DFT results

Formula & Symmetry & System & Theory & Result \\
\hline
AgCu$_2$PSe$_4$ & No. 121 & - & HSE06 & calculated smallest valence-to-conduction band gap at the same k-point 1.250 eV; hole effective mass (harmonic mean over directions) 0.273 m_0 \\
Mg$_2$Zn$_2$S$_3$Te & No. 156 & at p = 4 GPa & r²SCAN & calculated smallest valence-to-conduction band gap at the same k-point 0.705 eV \\
AsTeS$_2$ & No. 1 & - & HISS & calculated smallest valence-to-conduction band gap at the same k-point 1.353 eV \\
SnGeSe$_4$ & No. 82 & - & PBEsol & calculated smallest valence-to-conduction band gap at the same k-point 1.159 eV \\
GeTe$_2$ & No. 43 & +3% biaxial (001) strain at constant perpendicular cell length & HSE06 & calculated smallest valence-to-conduction band gap at the same k-point 1.536 eV \\
SrCuAgPbSSe$_3$ & No. 1 & - & HSE06 & calculated smallest valence-to-conduction band gap at the same k-point 0.853 eV \\
Sr$_4$SnTe$_5$ (strontium tin telluride) & No. 139 & -1.5% [001] uniaxial strain & evGW0@PBEsol & calculated smallest valence-to-conduction band gap at the same k-point 1.285 eV \\
GaAl$_4$As$_2$Bi$_3$ & No. 119 & with the lattice vectors of GaAl$_4$As$_2$Sb$_3$ & TPSS & calculated smallest valence-to-conduction band gap at the same k-point 0.306 eV \\